Calculated properties

At the TASK level, N-decorated O vacancy near the interface of amorphous Al2O3 on amorphous InGaZnO4 (2.4 Å into the amorphous InGaZnO4 from interface 1) (remark: one site in one model; includes a wider rearrangement of the stack; its depth differs with its charge; the same calculation in HSE06 missed its lab check) shows a (+3/+1) charge transition level above the VBM of amorphous InGaZnO4 of 1.03 eV.